r²SCAN predicts that wurtzite BeO (P63mc) has an electron–phonon contribution to dE_g/dT near 300 K (r2SCAN phonons, no thermal expansion) of -0.401 meV/K.